Calculations on SrLaCuN2 [Cmcm, #63] with PET-MAD, harmonic, on a structure that the potential relaxed and DFT didn't yield a lowest optical phonon at Γ (negative if imaginary) by a learned potential of 87 cm⁻¹, a highest phonon at Γ without the LO shift by a learned potential of 616 cm⁻¹, a lowest phonon among the waves that double the cell (negative if imaginary) by a learned potential of 38 cm⁻¹, a most imaginary phonon (negative, or 0 if there is none) by a learned potential of 0 cm⁻¹, a top of the phonon spectrum by a learned potential of 638 cm⁻¹ and a mean phonon frequency by a learned potential of 238 cm⁻¹.
Calculations on Pb2TiReO6 [C2/m] with r²SCAN yield a volume of 12.5 Å³/atom.
With r2SCAN+rVV10, we obtain for Tl2Ba2GeSe5 [P-1] a computed band gap of 1.58 eV.
With HSE06, we obtain for LiCuPO4 [P21/c, #14] a computed band gap of 3.93 eV.